DFT results

crystal & symmetry & system & experiment & functional & remark & surface energy [J/m2] \\
\hline
(010)-oriented monoclinic ordered Mg0.75Zn0.25O surface & No. 8 & 8.2-Å-thick slab & - & MS-PBEl & doubtful: it includes the strain energy of another functional's geometry & 1.27 \\
(001)-oriented orthorhombic La2Sr2O5 surface & No. 64 & 10.2-Å-thick slab & - & DFT-HSE06 & - & 1.32 \\
(110)-oriented tetragonal La3Ba surface & No. 123 & 7.9-Å-thick slab & - & r2SCAN+SOC & - & 0.54 \\
(100)-oriented orthorhombic Sn2Pb3Se5 surface & No. 71 & 8.5-Å-thick slab & - & DFT-HSE06 & - & 0.19 \\
(001)-oriented cubic V surface & No. 223 & 8.9-Å-thick slab & V (bcc, Im-3m): mean surface energy = 2.5 J/m² & r2SCAN+D3(BJ)-ATM & - & 3.15 \\
Pd5Ag4 & I4/mmm & (100) surface, 8.4 Å film & - & DFT-r2SCAN & - & 1.59 \\
(100)-oriented tetragonal CoRh2Sb surface & - & 5.9-Å-thick slab & - & DFT-HSE06 & doubtful: it includes the strain energy of another functional's geometry & 1.80 \\
(101)-oriented tetragonal Pt3Mg5 surface & No. 140 & 9.4-Å-thick slab & - & DFT (LDA) & doubtful: it includes the strain energy of another functional's geometry & 1.36 \\
(010)-oriented monoclinic AgLaBaS3 surface & No. 11 & 4.2-Å-thick slab & - & r2SCAN+D4+SOC & doubtful: it includes the strain energy of another functional's geometry & 0.59 \\
(001)-oriented tetragonal ZnCu4Ni4 surface & No. 139 & 5.3-Å-thick slab & - & DFT-HSE06 & doubtful: it includes the strain energy of another functional's geometry & 1.77 \\
(001)-oriented triclinic Ni7PdFe4 surface & No. 2 & 12.3-Å-thick slab & - & PET-OMat-S (machine-learned potential) & - & 2.16 \\
YSc2N3 & P4/nmm & (100) surface, 6.5 Å film & - & DFT-PBEsol & - & 2.32 \\
(010)-oriented triclinic Cu13Au2 surface & No. 2 & 10.8-Å-thick slab & - & PET-OMAD-S (machine-learned potential) & - & 1.72 \\
(001)-oriented orthorhombic NiLaGe2 surface & No. 63 & 8.4-Å-thick slab & - & r2SCAN+rVV10 & - & 1.34 \\
(100)-oriented tetragonal CoCuLaP2 surface & No. 119 & 7.9-Å-thick slab & - & rMS-RPBEl & doubtful: it includes the strain energy of another functional's geometry & 1.00 \\
(100)-oriented tetragonal ordered W0.5Mo0.5 surface & No. 129 & 11.1-Å-thick slab & - & DFT-PBEsol & - & 3.35 \\